Within r2SCAN+rVV10, Rb2YCl5 (Pnma, no. 62) is found to have a Rb-site Vzz of 2.15 ×10²¹ V/m², a Rb-site field-gradient asymmetry parameter of 0.92, an absolute value of the nuclear quadrupole coupling constant of rubidium of 6.94 MHz, a highest nuclear quadrupole resonance frequency of rubidium of 3.93 MHz, an Y-site Vzz of -4.50 ×10²¹ V/m² and an Y-site field-gradient asymmetry parameter of 0.09.